Simulation summary

| compound | symmetry | system | functional | ionization energy [eV] |
|---|---|---|---|---|
| SrZn2F6 | P-31m | (11-20) surface, 5.3 Å film | r2SCAN+D3(BJ)-ATM | 8.27 |